DFT results

Compound & Space group & Case & Method & Remark & Formation energy [eV] \\
\hline
Ba5LaO6 & C2/m & neutral He interstitial, 36-atom cell, from the pure elements & r²SCAN+D3(BJ) & doubtful: it includes the strain energy of another functional's geometry & 0.94 \\
AuAg14Bi & Amm2, No. 38 & neutral Va_Ag (site 1 of 7), pure-element reservoirs, 32-atom supercell & PET-OMAD-S (machine-learned potential) & - & 1.03 \\
CsRbHCl & R3m, No. 160 & neutral Va_H, pure-element reservoirs, 28-atom supercell & MACE-MPA-0+D3(BJ) (machine-learned potential) & - & 1.08 \\
In4P3Sb & P1 & neutral Sb-on-P antisite (site 1 of 3), 32-atom cell, from the pure elements & PET-OMat-S (machine-learned potential) & - & 0.29 \\
Y3TaPt12 & P4/mmm, No. 123 & neutral Ta_Y (site 2 of 2), pure-element reservoirs, 32-atom supercell & PET-OMAD-S (machine-learned potential) & - & 1.24 \\
TiMnIrGe & F-43m & neutral Ir vacancy, 32-atom cell, from the pure elements & PET-OMat-S (machine-learned potential) & - & 1.77 \\
RbTlC2O6 & R-3, No. 148 & neutral Tl_i, pure-element reservoirs, 30-atom supercell & SevenNet-0 (machine-learned potential) & - & 0.37 \\
Y3Sc4AlN8 & P2 & neutral Al-on-Sc antisite (site 4 of 4), 32-atom cell, from the pure elements & PBEsol & - & 2.09 \\
SnGeSi4N8 & Pm & neutral Si vacancy (site 1 of 4), 28-atom cell, from the pure elements & PBEsol & doubtful: the cell, or its vacuum, may be too small for this result & 9.50 \\
ZnInGaSe3Te & P1 & neutral Zn interstitial, 35-atom cell, from the pure elements & HSE06 & doubtful: it includes the strain energy of another functional's geometry & 2.09 \\
ScNi2Al3 & P63/mmc & neutral Al-on-Ni antisite, 48-atom cell, from the pure elements & LDA & doubtful: it includes the strain energy of another functional's geometry & 0.84 \\
La2Pd4Al3Si & P-4m2 & neutral Pd vacancy (site 1 of 3), 30-atom cell, from the pure elements & HSE06 & doubtful: it includes the strain energy of another functional's geometry & 2.17 \\
IrGeSe & P-1, No. 2 & neutral Ge_Ir, pure-element reservoirs, 36-atom supercell & r2SCAN & - & 2.95 \\
Ag12In6Sn & R-3 & neutral In-on-Ag antisite (10-fold site), 38-atom cell, from the pure elements & SOGGA & doubtful: it includes the strain energy of another functional's geometry & -0.26 \\
Sr4GeS5 & I4, No. 79 & neutral S_Ge, pure-element reservoirs, 40-atom supercell & PBEsol & - & 2.05 \\
Hf5Fe2Au & I4/mcm & neutral Fe-on-Au antisite, 32-atom cell, from the pure elements & AM05 & doubtful: it includes the strain energy of another functional's geometry & 1.59 \\
TiNiAl2 & P3m1, No. 156 & neutral O_i, pure-element reservoirs, 36-atom supercell & r²SCAN-L & doubtful: it includes the strain energy of another functional's geometry & -3.14 \\
La8SiBi5 & I-4, No. 82 & neutral O_i, pure-element reservoirs, 28-atom supercell & SevenNet-0 (machine-learned potential) & - & -4.89 \\
La9In3C2 & P-3m1, No. 164 & neutral N_i, pure-element reservoirs, 28-atom supercell & PBEsol & - & -2.88 \\
Ga6Al2Se5S3 & P3m1, No. 156 & neutral Va_Se (site 4 of 5), pure-element reservoirs, 48-atom supercell & PBEsol+D3 & doubtful: it includes the strain energy of another functional's geometry & 2.66 \\
CdZn3S3Te & R3m, No. 160 & neutral Zn_i, pure-element reservoirs, 32-atom supercell & r²SCAN+SOC & doubtful: it includes the strain energy of another functional's geometry & 1.70 \\
Hg3Zn5S5Se3 & P3m1, No. 156 & neutral Va_Hg (site 3 of 3), pure-element reservoirs, 48-atom supercell & PET-OMat-S (machine-learned potential) & - & 0.84 \\
TaPt3Se8 & P-3m1, No. 164 & neutral Va_Se (site 2 of 4), pure-element reservoirs, 36-atom supercell & PET-OMAD-S (machine-learned potential) & doubtful: it includes the strain energy of another functional's geometry & 1.86 \\
YZn6Ga2 & P4/mmm, No. 123 & neutral Va_Y, pure-element reservoirs, 36-atom supercell & optPBE-vdW & doubtful: it includes the strain energy of another functional's geometry & 2.76 \\